Computed values

Ga2TiCd [P4/mmm, No. 123]; DFT-PBEsol; bulk modulus B_0: 105 GPa
LuY [P-3m1, No. 164], superlattice with a 2 + 2 repeat; DFT-HSE06; bulk modulus B_0: 42 GPa
Co2RhIrMo4 [P4/mmm, No. 123], superlattice with a 1 + 1 repeat; PET-OMat-S (machine-learned potential); bulk modulus B_0: 255 GPa
Zn2Rb2AsP [P-6m2, No. 187], superlattice with a 1 + 1 repeat; optB88-vdW; bulk modulus B_0: 34 GPa
MoCs2I3Br3 [P-3m1, No. 164], superlattice with a 2 + 2 repeat; PET-OMat-S (machine-learned potential); bulk modulus B_0: 5 GPa
SnZn2Co2Ge [Amm2, No. 38], superlattice with a 1 + 1 repeat; MACE-MPA-0 (machine-learned potential); bulk modulus B_0: 111 GPa
CuNiO2 [Pmmm], 3 + 3 superlattice; DFT-PBEsol; bulk modulus B_0: 186 GPa
CdCaSi2O6 [P4/mmm, No. 123], superlattice with a 1 + 1 repeat; MACE-MPA-0 (machine-learned potential); bulk modulus B_0: 225 GPa